Calculated properties

[HSE06] NiZrO₃ in R3̄, +1.5% (101̄0) biaxial strain: unit-cell parameter c = 14.16 angstrom, mass density = 5.679 g/cc, mean nearest-neighbor separation = 2.038 angstrom, minimum distance from O to its nearest neighbors = 2.017 angstrom, longest O bond length in the first coordination shell = 2.214 angstrom, ε_⊥ (normal to the (101̄0) plane) = -1.313 %
[PET-MAD-S 1.6 (machine-learned potential)] Ti2Ge3C5 in P3m1: Hill shear modulus = 93.45 GPa, E_VRH = 235.2 GPa, elastic stiffness coefficient c11 = 310.5 GPa, elastic stiffness coefficient c12 = 80.04 GPa, elastic stiffness coefficient c13 = 91.13 GPa, elastic stiffness coefficient c33 = 316.1 GPa
[LDA] CrSn₄ in Im3̄m, same cell size and shape as CrAl₄: computed VBM–CBM gap = 0.00 eV
[PET-MAD-S 1.6 (machine-learned potential)] K₂SrSnTe₄ in I4̄2m: average volume per atom = 36.9 Å³ per atom